First-principles data

* C5TiV4 in R-3m: r2SCAN meta-GGA enthalpy of formation -0.63 eV per atom
* Pa2AlGe5 in P4/mmm: DFT (PBEsol) lowest principal resistivity ρ_min at 300 K (phonon scattering only) 9.74 μΩ cm, ratio of the largest to the smallest principal resistivity 1.18, Ziman resistivity ρe-ph at T = 77 K 1.70 μΩ cm, temperature coefficient of resistivity (TCR) due to electron-phonon scattering at 300 K 0.358 % per K, τ_Drude(300 K) 12.5 fs, Drude plasma frequency ωp from PBEsol 6.17 eV
* Cu3Ge2P6Si3 in I-43m: HSE06 hybrid DFT calculated bandgap energy 0.98 eV
* ordered Ba0.5Sr0.5Cu2O4 in Cmmm: HSE06 hybrid DFT V/N 14.9 Å³ per atom
* HgNiMn2O6 in Cmcm, (011) surface: r²SCAN+U specific surface energy 1.09 J/m²
* Al3B8 in Cmmm: r2SCAN meta-GGA V/N 8.9 Å³ per atom
* Zn2HfTiN4 in Pc: DFT (PBEsol) bulk modulus B0 193 GPa
* Ga3SiTiV11 in Cm, (12-1)-oriented surface: DFT (PBEsol) specific surface energy 2.49 J/m²
* AsHgKNaSbSr in Pmc21: r²SCAN+rVV10 V/N 28.6 Å³ per atom
* Ba2InPaS6 in P21/c: r2SCAN meta-GGA V/N 26.8 Å³ per atom
* CaTiTa3V2Co2Ru4Sb7 in R3m, temperature: 300: r2SCAN meta-GGA lattice thermal conductivity along [001] at 300 K obtained by solving the BTE with r2SCAN force constants 2.78 W/m-K
* Al2CN in P-3m1: r2SCAN meta-GGA V/N 10.6 Å³ per atom
* CuBe2CoO4 in P-3m1, temperature: 300, mass of: Co, mass: 27.0: Boltzmann equation in r²SCAN+U, with Co's mass set to 27 off-diagonal fraction of the phonon thermal conductivity at 300 K in an r2SCAN+U BTE calculation with the mass of one atomic species changed 0.17 %, four-phonon scattering fraction for heat-carrying phonons at 300 K (BTE, r2SCAN+U, one element's mass changed) 5.3 %, mean free path Λ50 at which the normalised cumulative κ_lat reaches 0.5 (r²SCAN+U BTE, one element's mass modified, T = 300 K) 80.5 nm, κL along a at 300 K (r2SCAN+U BTE, one element's mass changed) 161.09 W/m-K, r2SCAN+U phonon thermal conductivity in the b direction at 300 K from the Boltzmann transport equation with one element's atomic mass changed 161.09 W/m-K, phonon thermal conductivity in the c direction at 300 K from the BTE with r2SCAN+U force constants and an artificial mass for one element 62.30 W/m-K
* Re2TiW in Fm-3m, (331)-oriented surface: r2SCAN meta-GGA specific surface energy 3.65 J/m²
* MgSe6SnZr2 in R3: r²SCAN+rVV10 enthalpy of formation -1.25 eV per atom
* Ag2SiTe3 in Cmc21: r²SCAN+rVV10 bulk modulus B0 48 GPa
* Pt(SO4)2 (platinum(IV) sulfate) in C2/m: r²SCAN+rVV10 V/N 12.8 Å³ per atom
* Ag2Sn2Ge3P6 in I-42m: r²SCAN+rVV10 ρ_calc 5.09 g/cm^3, formation energy ΔEcp relative to the most competing phases 38 meV/atom, cohesive energy Ec 3.62 eV per atom
* Hf2O6PbSr in Pmn21: r2SCAN meta-GGA enthalpy of formation -3.20 eV per atom
* SiSeS in I-42d, temperature: 300: Boltzmann equation in PET-MAD, on a structure that the potential relaxed and DFT didn't coherence (tunnelling) conductivity normalised to total κL at 300 K (BTE, MLIP force constants) 6.00 %, MLIP-BTE ratio of four-phonon to total scattering for heat-conducting modes at T = 300 K 17.0 %, Λ50 at 300 K (phonon BTE, MLIP) 47.6 nm, lattice contribution to the a-axis thermal conductivity at 300 K (MLFF + BTE) 1.31 W/m-K, lattice thermal conductivity along the b axis at 300 K from the Boltzmann transport equation with a machine-learning potential 1.31 W/m-K, κL along c at 300 K (MLIP-BTE) 1.20 W/m-K
* O20Ta3V5 in P1: r²SCAN+U enthalpy of formation -2.65 eV per atom
* MoO8V2 in Cmm2: DD-r²SCANH with spin-orbit coupling calculated bandgap energy 2.47 eV
* Ge3Se2 in P-3m1: r²SCAN+rVV10 net magnetization 0.00 μ_B/atom
* AgCsCuTaTe4 in Ama2: r2SCAN meta-GGA enthalpy of formation -0.58 eV per atom
* ordered Cu2MgHf0.5Ti0.5O4 in C2, gap: HSE06, wavelength: 589, thickness: 500: r²SCAN with independent particles and HSE06's gap, where absorption reaches 1 per μm (remark: by direct transitions alone, 0.08 eV above the indirect gap) absorption onset (α = 1 μm⁻¹) 2.94 eV
* ordered Pd2OBr0.25Cl1.75 in Pmm2: r2SCAN meta-GGA net magnetization 0.00 μ_B/atom
* N11P6Rb3 in P4bm: DFT (PBEsol) V/N 12.1 Å³ per atom
* La2MgO4 in P42/ncm: r2SCAN meta-GGA total (electronic + ionic) dielectric constant 27.7
* BiGaMg2O6 in R3: r2SCAN meta-GGA ρ_calc 6.38 g/cm^3, formation energy ΔEcp relative to the most competing phases 18 meV/atom, cohesive energy Ec 4.59 eV per atom
* Br3Li6Se4Ta in R3: r2SCAN meta-GGA bulk modulus B0 24 GPa
* Ca3LiNi8O16 in P1, (30-2)-oriented surface: r2SCAN meta-GGA (remark: perhaps lowered by a distortion) specific surface energy 1.40 J/m²
* wurtzite lithium bromide in P63mc: r2SCAN meta-GGA total (electronic + ionic) dielectric constant 4.6 [lab value: LiBr (NaCl structure, Fm-3m): static permittivity 13.54 (350 K)]